{"compound": "glassy InGaZnO4", "system": "O atom (bonded to 1 In, 1 Ga and 1 Zn; 2.27 Å from the defect) at interstitial H (charge +1; as a hydroxyl; nearest metals Zn at 2.2 Å, Ga at 2.3 Å, In at 2.4 Å, In at 2.6 Å and Zn at 2.7 Å)", "method": "DFT (r2SCAN)", "remark": "such values missed their lab check; a learned potential made the glass", "C_Q (e²qQ/h) of ¹⁷O [MHz]": 4.42, "η (EFG)": 0.44}